First-principles data

Within binary-encounter-Bethe (BEB) theory on G0W0 levels//ωB97X-D3(BJ), gaseous Ti(NMe2)2 (name: bis(dimethylamido)titanium) (remark: not checked against measurements) is found to have a peak total electron-impact ionization cross section of 23.0 Å² and an electron energy at the peak of the ionization cross section of 72 eV.
gaseous SiOCl(OH) (name: chloro(hydroxo)oxosilicon) was studied in binary-encounter-Bethe (BEB) theory on G0W0 levels//ωB97X-D3(BJ) (remark: this method missed its lab check), where its peak total electron-impact ionization cross section equals 9.22 Å².
gaseous SiMe2(nBu) (name: butyldimethylsilicon) was studied in binary-encounter-Bethe (BEB) theory on Hartree-Fock orbitals with an ωB97M-V threshold (remark: this method missed its lab check), where its peak total electron-impact ionization cross section equals 20.1 Å².
Within binary-encounter-Bethe (BEB) theory on Hartree-Fock orbitals with an ωB97M-V threshold, gaseous Si(OMe)3(O2CH) (name: (formato)trimethoxysilane) (remark: this method missed its lab check) is found to have a peak total electron-impact ionization cross section of 18.7 Å².
gaseous TaF2(OH) (name: difluoro(hydroxo)tantalum) was studied in binary-encounter-Bethe (BEB) theory on G0W0 levels//ωB97X-D3(BJ) (remark: not checked against measurements), where its peak total electron-impact ionization cross section equals 9.44 Å² and its electron energy at the peak of the ionization cross section equals 87 eV.
Within binary-encounter-Bethe (BEB) theory on G0W0 levels//ωB97X-D3(BJ), gaseous FeI(CO)3 (name: tricarbonyliodoiron) (remark: not checked against measurements; a ground state's spin is unsure) is found to have a peak total electron-impact ionization cross section of 17.7 Å² and an electron energy at the peak of the ionization cross section of 85 eV.
gaseous InF3(thf) (name: trifluoro(tetrahydrofuran)indium) was studied in binary-encounter-Bethe (BEB) theory on G0W0 levels//ωB97X-D3(BJ) (remark: this method missed its lab check), where its peak total electron-impact ionization cross section equals 18.9 Å².
Within binary-encounter-Bethe (BEB) theory on G0W0 levels//ωB97X-D3(BJ), gaseous CF2ClCF2Cl (name: 1,2-dichlorotetrafluoroethane) (remark: this method missed its lab check) is found to have a peak total electron-impact ionization cross section of 13.5 Å².
gaseous TiF3(NMe2) (name: (dimethylamido)trifluorotitanium) was studied in binary-encounter-Bethe (BEB) theory on G0W0 levels//ωB97X-D3(BJ) (remark: not checked against measurements), where its peak total electron-impact ionization cross section equals 14.6 Å² and its electron energy at the peak of the ionization cross section equals 94 eV.
gaseous Pt(MeCp)Me2(NH2) (name: amidodimethyl(methylcyclopentadienyl)platinum) was studied in binary-encounter-Bethe (BEB) theory on G0W0 levels//ωB97X-D3(BJ) (remark: not checked against measurements), where its peak total electron-impact ionization cross section equals 32.7 Å² and its electron energy at the peak of the ionization cross section equals 72 eV.
Within binary-encounter-Bethe (BEB) theory on G0W0 levels//ωB97X-D3(BJ), gaseous ZrEt4 (name: tetraethylzirconium) (remark: not checked against measurements) is found to have a peak total electron-impact ionization cross section of 31.4 Å² and an electron energy at the peak of the ionization cross section of 69 eV.
gaseous SiCl2(OEt) (name: dichloro(ethoxo)silicon) was studied in binary-encounter-Bethe (BEB) theory on G0W0 levels//ωB97X-D3(BJ) (remark: this method missed its lab check), where its peak total electron-impact ionization cross section equals 16.9 Å².
gaseous ReO(NH2) (name: amidooxorhenium) was studied in binary-encounter-Bethe (BEB) theory on G0W0 levels//ωB97X-D3(BJ) (remark: not checked against measurements), where its peak total electron-impact ionization cross section equals 10.5 Å² and its electron energy at the peak of the ionization cross section equals 74 eV.
gaseous BiBr3 (name: bismuth tribromide) was studied in binary-encounter-Bethe (BEB) theory on Hartree-Fock orbitals with an ωB97M-V threshold (remark: this method missed its lab check), where its peak total electron-impact ionization cross section equals 16.1 Å².
gaseous Ga(OH2) (name: aquagallium) was studied in binary-encounter-Bethe (BEB) theory on G0W0 levels//ωB97X-D3(BJ) (remark: this method missed its lab check), where its peak total electron-impact ionization cross section equals 7.32 Å².
gaseous SbH2 (name: antimony dihydride) was studied in binary-encounter-Bethe (BEB) theory on G0W0 levels//ωB97X-D3(BJ) (remark: this method missed its lab check), where its peak total electron-impact ionization cross section equals 6.12 Å².
gaseous c-C4F7 (name: heptafluorocyclobutyl radical) was studied in binary-encounter-Bethe (BEB) theory on G0W0 levels//ωB97X-D3(BJ) (remark: this method missed its lab check), where its peak total electron-impact ionization cross section equals 13.9 Å².
gaseous AuMe(NH3) (name: ammine(methyl)gold) was studied in binary-encounter-Bethe (BEB) theory on G0W0 levels//ωB97X-D3(BJ) (remark: not checked against measurements), where its peak total electron-impact ionization cross section equals 15.0 Å² and its electron energy at the peak of the ionization cross section equals 71 eV.
Within binary-encounter-Bethe (BEB) theory on G0W0 levels//ωB97X-D3(BJ), gaseous PbCl4 (name: lead tetrachloride) (remark: this method missed its lab check; too low, as an outer core shell is left out) is found to have a peak total electron-impact ionization cross section of 16.7 Å².
Within binary-encounter-Bethe (BEB) theory on Hartree-Fock orbitals with an ωB97M-V threshold, gaseous P(vinyl)2 (name: divinylphosphorus) (remark: this method missed its lab check) is found to have a peak total electron-impact ionization cross section of 13.0 Å².
Within binary-encounter-Bethe (BEB) theory on G0W0 levels//ωB97X-D3(BJ), gaseous RuO(OH)2 (name: dihydroxooxoruthenium) (remark: not checked against measurements; a ground state's spin is unsure) is found to have a peak total electron-impact ionization cross section of 11.1 Å² and an electron energy at the peak of the ionization cross section of 90 eV.
gaseous SiF3(OH) (name: trifluoro(hydroxy)silane) was studied in binary-encounter-Bethe (BEB) theory on Hartree-Fock orbitals with an ωB97M-V threshold (remark: this method missed its lab check), where its peak total electron-impact ionization cross section equals 6.36 Å².
gaseous GaCl2(NMe2) (name: dichloro(dimethylamido)gallium) was studied in binary-encounter-Bethe (BEB) theory on G0W0 levels//ωB97X-D3(BJ) (remark: this method missed its lab check), where its peak total electron-impact ionization cross section equals 17.4 Å².
gaseous nPrOH (name: 1-propanol) was studied in binary-encounter-Bethe (BEB) theory on G0W0 levels//ωB97X-D3(BJ) (remark: this method missed its lab check), where its peak total electron-impact ionization cross section equals 10.8 Å².